MgV₂S₆ in C2/m, (001) in-plane biaxial strain of -1.5%
functional: PBEsol
volume: 21.8 Å³ per atom

Mg₃Hf₂TiIr₃Ga₃ in Imm2, (001) in-plane biaxial strain of +1.2%
functional: r²SCAN
lattice constant a: 4.518 Å
lattice constant b: 13.54 Å
lattice constant c: 6.223 Å
density: 11.02 g/cm³
mean distance to the nearest neighbour: 2.693 Å
shortest distance from Mg to its first shell of neighbours: 2.642 Å